First-principles data

r2SCAN meta-GGA predicts that Y2LaC6 in C2/m has a spin polarisation of the current, negative for the minority spin of 0.00 %, a lowest plasma frequency of any direction of 5.52 eV, a highest plasma frequency of any direction of 6.87 eV, a resistivity times mean free path of 12.3 10⁻¹⁶ Ω m², a resistivity times mean free path, along the best axis of 9.6 10⁻¹⁶ Ω m² and a resistivity times mean free path, along the worst axis of 14.5 10⁻¹⁶ Ω m². r2SCAN+rVV10 gives Zr2S3 in R-3 a spin polarisation of the current, negative for the minority spin of 0.00 %, a root-mean-square Fermi velocity of 4.38 10⁵ m/s, a lowest plasma frequency of any direction of 1.53 eV, a resistivity times mean free path of 24.6 10⁻¹⁶ Ω m², a resistivity times mean free path, along the best axis of 18.1 10⁻¹⁶ Ω m² and a resistivity times mean free path, along the worst axis of 89.3 10⁻¹⁶ Ω m².